| compound | symmetry | experiment | method | result |
|---|---|---|---|---|
| rhombohedral Ag3 Bi1 Cl6 | R-3, rhombohedral | - | r²SCAN | density-of-states mass of the electrons 0.79 mₑ; density-of-states mass of the holes 2.56 mₑ; mean hole mass in r2SCAN 1.21 mₑ; electrons' least distance to the next band, among the states near their edge 0.86 eV; electron mass in the lightest direction 0.54 mₑ; electron mass in the heaviest direction 1.63 mₑ |
| InAsO3 | R3m | - | r2SCAN, without spin-orbit coupling, at 300 K | density-of-states mass of the electrons 0.49 mₑ; density-of-states mass of the holes 2.72 mₑ |
| orthorhombic Cu2 S2 Si1 Te2 Zn1 | Fmm2, orthorhombic | - | r²SCAN | density-of-states mass of the electrons 0.33 mₑ; density-of-states mass of the holes 0.88 mₑ; electrons' least distance to the next band, among the states near their edge 1.57 eV; electron mass in the lightest direction 0.22 mₑ; electron mass in the heaviest direction 0.51 mₑ; distance from the electrons' edge to the other spin's 0.00 eV |
| orthorhombic O6 Ta1 Tl1 W1 | Ima2, orthorhombic | - | r2SCAN+rVV10 | density-of-states mass of the electrons 3.05 mₑ; density-of-states mass of the holes 11.01 mₑ; electrons' least distance to the next band, among the states near their edge 0.07 eV; electron mass in the lightest direction 1.75 mₑ; electron mass in the heaviest direction 3.20 mₑ; distance from the electrons' edge to the other spin's 0.00 eV |
| Ca4Bi2O | I4/mmm | - | r2SCAN+rVV10 | density-of-states mass of the electrons 0.32 mₑ; density-of-states mass of the holes 0.70 mₑ; electrons' least distance to the next band, among the states near their edge 0.38 eV; electron mass in the lightest direction 0.19 mₑ; electron mass in the heaviest direction 1.08 mₑ; distance from the electrons' edge to the other spin's 0.00 eV |
| cubic Ga4 S4 Sn1 | Pa-3, cubic | - | r²SCAN | density-of-states mass of the electrons 0.26 mₑ; density-of-states mass of the holes 2.31 mₑ; electrons' least distance to the next band, among the states near their edge 0.19 eV; electron mass in the lightest direction 0.28 mₑ; electron mass in the heaviest direction 0.28 mₑ; distance from the electrons' edge to the other spin's 0.00 eV |
| Li3Ni4SbO8 | C2/m | - | r2SCAN+rVV10 | density-of-states mass of the electrons 2.56 mₑ; density-of-states mass of the holes 1.45 mₑ; electrons' least distance to the next band, among the states near their edge 0.62 eV; electron mass in the lightest direction 1.69 mₑ; electron mass in the heaviest direction 2.21 mₑ; distance from the electrons' edge to the other spin's 0.02 eV |
| wurtzite CdTe | P6_3mc, hexagonal | CdTe (phase not stated): electron mass 0.096 m_e (at Γ) | r2SCAN+rVV10 | density-of-states mass of the electrons 0.10 mₑ; density-of-states mass of the holes 1.32 mₑ; electrons' least distance to the next band, among the states near their edge 0.70 eV; electron mass in the lightest direction 0.09 mₑ; electron mass in the heaviest direction 0.11 mₑ; distance from the electrons' edge to the other spin's 0.00 eV |
| tetragonal Al1 B1 Cu2 Se4 | I-4, tetragonal | - | r²SCAN | density-of-states mass of the electrons 0.18 mₑ; density-of-states mass of the holes 1.02 mₑ; electrons' least distance to the next band, among the states near their edge 0.05 eV; electron mass in the lightest direction 0.18 mₑ; electron mass in the heaviest direction 0.20 mₑ; distance from the electrons' edge to the other spin's 0.00 eV |
| CuHg2AlS4 | I-42m | - | r²SCAN | density-of-states mass of the electrons 0.12 mₑ; density-of-states mass of the holes 7.38 mₑ; electrons' least distance to the next band, among the states near their edge 2.78 eV; electron mass in the lightest direction 0.13 mₑ; electron mass in the heaviest direction 0.14 mₑ; distance from the electrons' edge to the other spin's 0.00 eV |
| monoclinic Mg2 N8 Si5 | Cc, monoclinic | - | r²SCAN | density-of-states mass of the electrons 0.43 mₑ; density-of-states mass of the holes 5.09 mₑ; electrons' least distance to the next band, among the states near their edge 1.06 eV; electron mass in the lightest direction 0.43 mₑ; electron mass in the heaviest direction 0.48 mₑ; distance from the electrons' edge to the other spin's 0.00 eV |
| triclinic F1 K1 O4 S1 Sn1 | P-1, triclinic | - | r2SCAN+rVV10 | density-of-states mass of the electrons 1.71 mₑ; density-of-states mass of the holes 1.47 mₑ; electrons' least distance to the next band, among the states near their edge 0.13 eV; electron mass in the lightest direction 0.90 mₑ; electron mass in the heaviest direction 1.87 mₑ; distance from the electrons' edge to the other spin's 0.00 eV |
| Tl2PbMo2O8 | R-3m | - | r2SCAN+rVV10 | density-of-states mass of the electrons 5.56 mₑ; density-of-states mass of the holes 5.01 mₑ; electrons' least distance to the next band, among the states near their edge 0.00 eV; electron mass in the lightest direction 1.35 mₑ; electron mass in the heaviest direction 38.58 mₑ; distance from the electrons' edge to the other spin's 0.00 eV |
| Rb2Mo(O2)4 | P21/c | - | r2SCAN+rVV10 | density-of-states mass of the electrons 11.62 mₑ; density-of-states mass of the holes 12.45 mₑ; electrons' least distance to the next band, among the states near their edge 0.00 eV; electron mass in the lightest direction 14.98 mₑ; distance from the electrons' edge to the other spin's 0.00 eV; electrons' distance to the next band at their edge 0.03 eV |
| orthorhombic Ge1 S2 Sn1 | Pmc2_1, orthorhombic | - | r2SCAN, without spin-orbit coupling, at 300 K | density-of-states mass of the electrons 1.02 mₑ; density-of-states mass of the holes 0.63 mₑ |
| orthorhombic S1 Te3 Zn4 | Pmm2, orthorhombic | - | r2SCAN+rVV10, without spin-orbit coupling, at 300 K | density-of-states mass of the electrons 0.16 mₑ; density-of-states mass of the holes 1.17 mₑ |
| calcite-type InBO3 | R-3c, rhombohedral | - | r2SCAN+rVV10 | density-of-states mass of the electrons 0.46 mₑ; density-of-states mass of the holes 6.30 mₑ; electrons' least distance to the next band, among the states near their edge 3.39 eV; electron mass in the lightest direction 0.39 mₑ; electron mass in the heaviest direction 0.64 mₑ; distance from the electrons' edge to the other spin's 0.00 eV |
| InTaO3 | C2/m | - | a calculation of effective masses (r2SCAN on HSE06's structure, without spin-orbit coupling) | density-of-states mass of the electrons 1.01 mₑ; density-of-states mass of the holes 4.41 mₑ; mean hole mass 2.20 mₑ; electrons' least distance to the next band, among the states near their edge 0.47 eV; electron mass in the lightest direction 0.51 mₑ; electron mass in the heaviest direction 0.82 mₑ |
| orthorhombic Cu2 Mg1 S4 Si1 | Pmn2_1, orthorhombic | - | r2SCAN, without spin-orbit coupling, at 300 K | density-of-states mass of the electrons 0.29 mₑ; density-of-states mass of the holes 1.61 mₑ |
| monoclinic Mn1 O4 Pr1 | P2_1/c, monoclinic | - | r2SCAN+rVV10 | density-of-states mass of the electrons 4.11 mₑ; density-of-states mass of the holes 2.18 mₑ; electrons' least distance to the next band, among the states near their edge 0.00 eV; electron mass in the lightest direction 1.90 mₑ; electron mass in the heaviest direction 10.16 mₑ; distance from the electrons' edge to the other spin's 0.58 eV |
| orthorhombic Al1 In2 N3 | Cmc2_1, orthorhombic | - | r²SCAN | density-of-states mass of the electrons 0.16 mₑ; density-of-states mass of the holes 2.48 mₑ; electrons' least distance to the next band, among the states near their edge 2.63 eV; electron mass in the lightest direction 0.16 mₑ; electron mass in the heaviest direction 0.17 mₑ; distance from the electrons' edge to the other spin's 0.00 eV |
| monoclinic Au1 O8 Rb1 Se2 | C2/m, monoclinic | - | r²SCAN | density-of-states mass of the electrons 5.79 mₑ; density-of-states mass of the holes 12.03 mₑ; electrons' least distance to the next band, among the states near their edge 2.65 eV; electron mass in the lightest direction 0.74 mₑ; electron mass in the heaviest direction 39.04 mₑ; distance from the electrons' edge to the other spin's 0.00 eV |
| SnB4O7 | Pmn21 | - | a calculation of effective masses (r2SCAN on HSE06's structure, without spin-orbit coupling) | density-of-states mass of the electrons 0.66 mₑ; density-of-states mass of the holes 1.75 mₑ; mean hole mass 1.80 mₑ; electrons' least distance to the next band, among the states near their edge 0.82 eV; electron mass in the lightest direction 0.63 mₑ; electron mass in the heaviest direction 0.74 mₑ |
| RbScO2 | P63/mmc | - | r²SCAN | density-of-states mass of the electrons 1.56 mₑ; density-of-states mass of the holes 10.33 mₑ; electrons' least distance to the next band, among the states near their edge 0.43 eV; electron mass in the lightest direction 0.65 mₑ; electron mass in the heaviest direction 0.78 mₑ; distance from the electrons' edge to the other spin's 0.00 eV |